{"compound": "RbBr₃", "space_group": "#62", "method": "DD-r2SCANH with spin-orbit coupling", "DD-r2SCANH minimum direct gap minus fundamental gap [eV]": 0.05}
{"compound": "BiSiF₆", "space_group": "#155", "method": "r2SCAN+rVV10", "V/N [Å^3/atom]": 11.8}
{"compound": "RbBiSbF7", "space_group": "Pmn21", "method": "r²SCAN", "density [g/cm3]": 5.18, "E_compound − E_competing phases [meV/atom]": 43, "E_coh [eV/atom]": 3.82}
{"compound": "Ti₂Nb₈Cu", "space_group": "#139", "method": "anisotropic Eliashberg theory in r2SCAN", "anisotropic Migdal–Eliashberg critical temperature Tc calculated with r²SCAN [K]": 12.8}
{"compound": "Ca3SbAs", "space_group": "R-3", "method": "r²SCAN", "V/N [Å^3/atom]": 34.1}
{"compound": "SrIn₄", "space_group": "#74", "method": "r²SCAN", "formation energy [eV/atom]": -0.36}
{"compound": "alpha-LiMgP", "method": "r²SCAN", "ε_inf": 6.18, "min. optical phonon freq. [cm-1]": 308, "maximum zone-center phonon frequency with LO-TO splitting [cm-1]": 416, "frequency of Li vibrating in phase with its periodic images [cm-1]": 338}
{"compound": "N-Nb₂O₅", "space_group": "#12", "method": "r2SCAN, of the electrons alone, at long wavelengths", "index of refraction": 2.210, "Δn": 0.129, "expt.": "Nb2O5 (B, C2/c): refractive index = 2.64 (at 632.8 nm)"}
{"compound": "Cu₂ZrBr₆", "space_group": "#148", "method": "r2SCAN+D4", "formation energy [eV/atom]": -1.02}
{"compound": "ordered K₀.₅Na₀.₅B₅C", "space_group": "#129", "method": "r²SCAN", "total (electronic + ionic) dielectric constant": 7.6}
{"compound": "Tc₃O₈F₅", "space_group": "#2", "method": "r2SCAN+rVV10 with independent particles and HSE06's gap", "ion-clamped dielectric constant within the independent-particle approximation (IPA)": 4.96, "Abbe coefficient": 12.5, "difference in optical absorption threshold between polarizations [eV]": 0.15, "theoretical maximum solar cell efficiency for a film 500 nm thick [%]": 0.8, "α at λ = 589 nm [per μm]": 0.00}
{"compound": "tetragonal SiS2", "space_group": "I-42d", "method": "HSE", "calculated direct band gap [eV]": 4.41, "density [g/cm3]": 2.26, "expt.": "SiS2 (orthorhombic, Ibam): density = 2.02 g/cm³"}